Calculated properties

With band alignment (HSE06, as a correction to r²SCAN+rVV10), we obtain for a (001)-oriented surface of AlMo2NaO8 [#15] (atoms: as cut, against: CdTe) a barrier height for electron injection from CdTe (HSE06) of 1.97 eV, a HSE06 VBO for holes coming from CdTe of 1.78 eV and a barrier height min(Φe, Φh) from CdTe at the HSE06 level of 1.78 eV. Calculations on a (010)-oriented surface of AlCuSeTe [#9] (atoms: as cut, against: CdTe) with band alignment (HSE06, as a correction to r²SCAN+rVV10) yield a barrier height for electron injection from CdTe (HSE06) of 1.13 eV, a HSE06 VBO for holes coming from CdTe of -0.49 eV and a barrier height min(Φe, Φh) from CdTe at the HSE06 level of -0.49 eV.